{"formula": "Ba6Sr8Ca", "sg": "R-3", "xc": "r2SCAN", "quadrupole coupling size (Ca) [MHz]": 0.269, "highest NQR line (Ca) [MHz]": 0.058}
{"formula": "BaGdAgPo3", "sg": "Cmcm", "xc": "r2SCAN+rVV10", "quadrupole coupling size (Gd) [MHz]": 95.1, "highest NQR line (Gd) [MHz]": 52.3, "field gradient Vzz (Ag) [×10²¹ V/m²]": 1.50, "field gradient's asymmetry (Ag)": 0.89}